First-principles data

[r²SCAN+U] FrU(PO4)2 (space group P-3m1): net spin moment = 0.08 μB/atom
[r²SCAN] ScAl5 (space group Cmmm): bulk elastic modulus = 91 GPa
[r²SCAN] Nb6Mo2Ga (space group P-3m1): magnitude of e²qQ/h at the Ga site = 6.22 MHz, highest NQR transition frequency for Ga = 3.11 MHz
[r²SCAN] MnU2N3 (space group Immm): σ_abs/V for a small spherical nanoparticle in water at λ = 400–700 nm = 15 μm²/μm³, σ_abs/V for a small spherical nanoparticle in water at λ = 700–1350 nm = 7.9 μm²/μm³
[r²SCAN] Ba3Al3N5 (space group P-1): average Bader charge of Ba = 1.36 e, average Bader charge of Al = 2.43 e, average Bader charge of N = -2.28 e
[r²SCAN] PbZnSiO4 (space group Pna21): hole eff. mass (a direction) = 3.3 m0, c-axis hole mass m_h,c = 3.5 m0, b-axis hole mass m_h,b = 29 m0
[r²SCAN+rVV10] C7H7BO3 (space group Cc): average Bader charge of C = 0.02 e, average Bader charge of H = 0.24 e, average Bader charge of B = 2.30 e, average Bader charge of O = -1.37 e
[r²SCAN] TlRuF5 (space group C2/c): average Bader volume per Tl atom = 28.5 Å3, average Bader volume per Ru atom = 10.7 Å3, average Bader volume per F atom = 14.9 Å3
[r²SCAN] La2YScS4 (space group P2/m) (remark: metallic, and in good metals electrons carry most of the heat): B/G ratio = 1.97, longitudinal sound velocity = 5.52 km s⁻¹, v_t = 3.04 km s⁻¹, Debye-averaged speed of sound = 3.39 km s⁻¹, θ_D = 358 K, theoretical minimum κ_L = 0.81 W m-1 K-1
[HSE06] Cs2ZrF6 (space group P-3m1): calculated band-gap energy = 9.22 eV
[r²SCAN+rVV10] ReCl3 (space group R-3m): ab-plane effective electron mass = 47 m0, conduction-band effective mass along c = 24 m0
[HSE06] C11H14Ag2I3NS2 (space group P-1): calculated smallest direct gap = 2.99 eV, calculated E_g (with SOC) = 2.77 eV, calculated smallest direct gap including spin–orbit coupling (SOC) = 2.80 eV
[r²SCAN] Ca2Pt4Zn3Al (space group P-4m2): calculated band-gap energy = 0.00 eV
[r²SCAN] La3HfN4 (space group Pmn21): Hf–N nearest-neighbor distance = 2.04 angstrom, La–N nearest-neighbor distance = 2.33 angstrom
[r²SCAN+rVV10] Rb3Sn2I5Cl2 (space group I4/mmm): ΔE_f = -1.24 eV atom⁻¹
[r²SCAN] K2Mg3SiP4 (space group C222): m_e* = 0.55 m0
[r²SCAN+U shifted to the HSE06 gap] Cr3(PO4)2 (space group P-1): energy at which direct absorption first reaches 1 per micrometre = 4.51 eV, calculated absorption onset relative to the band gap = 0.17 eV, energy at which direct absorption first reaches 10 per micrometre = 6.38 eV, coefficient of direct absorption for 589 nm light = 0.00 per μm, ideal solar cell efficiency for a 0.5 μm thick absorber with direct absorption only = 0.0 %
[r²SCAN] Li2TaO3 (space group Fddd): hole eff. mass (a direction) = 1.8 m0, c-axis hole mass m_h,c = 1.8 m0, b-axis hole mass m_h,b = 6.5 m0
[r²SCAN+rVV10] InGeS3 (space group C2/m): ΔE_f = -0.49 eV atom⁻¹
[r²SCAN] Hf3Pd12Zn (space group P4/mmm): electric field gradient V_zz at Zn = 0.61 ×10²¹ V/m², Zn-site field-gradient asymmetry parameter = 0.00, magnitude of e²qQ/h at the Zn site = 1.79 MHz, highest NQR transition frequency for Zn = 0.536 MHz
[r²SCAN+U] Li2NiSn(PO4)2 (space group P21/m): E_hull = 86 meV per atom, theoretical density = 3.80 g/cm3, formation energy with SOC = -2.195 eV atom⁻¹
[r²SCAN] Ba2Au4In2Al (space group I4/mmm): intensity reflection coefficient at 450 nm = 51 %, intensity reflection coefficient at 550 nm = 55 %, intensity reflection coefficient at 633 nm = 65 %, intensity reflection coefficient at 650 nm = 66 %
[r²SCAN+rVV10] C12H16MoO7P (space group P-1): electron effective mass m_n* (density of states) = 15 m0, effective density of states at the conduction band edge at room temperature = 1.4e+21 cm⁻³, spacing of the two lowest CBs = 0.30 eV, effective mass of holes = 39 m0, effective hole mass for density of states calculations = 13 m0, effective DOS N_v (T = 300 K) = 1.1e+21 cm⁻³
[r²SCAN+rVV10] Ca3Bi2Sb (space group P63/mcm): λ at the reflectance dip = 550 nm, reflectance at the dip = 34 %
[r²SCAN] BaYAuSi3 (space group Fmmm): average Bader volume per Ba atom = 24.5 Å3, average Bader volume per Y atom = 17.9 Å3, average Bader volume per Au atom = 29.4 Å3, average Bader volume per Si atom = 22.1 Å3
[HSE06] NaAgBr4 (space group P21/c): calculated band-gap energy = 1.09 eV
[r²SCAN+U] UVF6 (space group Fm-3m): E_hull = 53 meV per atom, theoretical density = 4.34 g/cm3
[r²SCAN] Y3RhSi2 (space group Pnma): ΔE_f = -0.92 eV atom⁻¹
[r²SCAN+rVV10] La3AuO (space group Cmcm): cell volume per atom = 24.9 Å3/atom
[r²SCAN] Ca2CuHfSe5 (space group Cmc21): magnitude of e²qQ/h at the Hf site = 671 MHz, highest NQR transition frequency for Hf = 144 MHz
[r²SCAN+U] AlCrSbO6 (space group P42nm): magnitude of the Cr spin magnetic moment with spin-orbit coupling = 1.76 μB
[r²SCAN+rVV10] C8H22Br2Si3 (space group C2/c): electric field gradient V_zz at Br = 72.0 ×10²¹ V/m², Br-site field-gradient asymmetry parameter = 0.02, magnitude of e²qQ/h at the Br site = 537 MHz, highest NQR transition frequency for Br = 269 MHz